1. BaSrCaWO6 [P-1, no. 2], holes: HSE06 with spin–orbit coupling (remark: The holes are so heavy that they may hop rather than move in bands, which the calculation assumes) highest power factor normalised by the relaxation time at room temperature 18 ×10¹⁰ W/(m K² s), highest power factor normalised by the relaxation time at 600 K 20 ×10¹⁰ W/(m K² s), highest power factor normalised by the relaxation time at 900 K 22 ×10¹⁰ W/(m K² s)
2. Cd2OS [I-42d, no. 122], holes: HSE06 with spin–orbit coupling highest power factor normalised by the relaxation time at room temperature 8.8 ×10¹⁰ W/(m K² s), highest power factor normalised by the relaxation time at 600 K 30 ×10¹⁰ W/(m K² s), highest power factor normalised by the relaxation time at 900 K 48 ×10¹⁰ W/(m K² s)
3. 21H-carborundum, electrons: r2SCAN with spin–orbit coupling highest power factor normalised by the relaxation time at room temperature 5.3 ×10¹⁰ W/(m K² s), highest power factor normalised by the relaxation time at 600 K 18 ×10¹⁰ W/(m K² s), highest power factor normalised by the relaxation time at 900 K 35 ×10¹⁰ W/(m K² s)
4. alpha-GeTe [R3m], electrons: HSE06 with spin–orbit coupling highest power factor normalised by the relaxation time at room temperature 50 ×10¹⁰ W/(m K² s), highest power factor normalised by the relaxation time at 600 K 170 ×10¹⁰ W/(m K² s), highest power factor normalised by the relaxation time at 900 K 330 ×10¹⁰ W/(m K² s)
5. Bi2Sn3Te2S4 [R-3m, no. 166], electrons: HSE06 with spin–orbit coupling maximum power factor divided by relaxation time at room temperature with a Seebeck coefficient magnitude of at least 100 μV/K 1.5 ×10¹⁰ W/(m K² s), maximum power factor divided by relaxation time at 600 K with a Seebeck coefficient magnitude of at least 100 μV/K 5.5 ×10¹⁰ W/(m K² s), maximum power factor divided by relaxation time at 900 K with a Seebeck coefficient magnitude of at least 100 μV/K 27 ×10¹⁰ W/(m K² s)
6. NH4La(SO4)2 (lanthanum ammonium sulfate) [P2_1/m, no. 11], electrons: HSE06 with spin–orbit coupling highest power factor normalised by the relaxation time at room temperature 6.6 ×10¹⁰ W/(m K² s), highest power factor normalised by the relaxation time at 600 K 9.1 ×10¹⁰ W/(m K² s), highest power factor normalised by the relaxation time at 900 K 8.7 ×10¹⁰ W/(m K² s)
7. Sr(ClO4)2·4H2O [P-1, no. 2], holes: HSE06 with spin–orbit coupling (remark: The holes are so heavy that they may hop rather than move in bands, which the calculation assumes) highest power factor normalised by the relaxation time at room temperature 4.3 ×10¹⁰ W/(m K² s), highest power factor normalised by the relaxation time at 600 K 4.3 ×10¹⁰ W/(m K² s), highest power factor normalised by the relaxation time at 900 K 4.1 ×10¹⁰ W/(m K² s)
8. La2SnO2S3 [Pnma], holes: HSE06 with spin–orbit coupling highest power factor normalised by the relaxation time at room temperature 6.8 ×10¹⁰ W/(m K² s), highest power factor normalised by the relaxation time at 600 K 17 ×10¹⁰ W/(m K² s), highest power factor normalised by the relaxation time at 900 K 23 ×10¹⁰ W/(m K² s)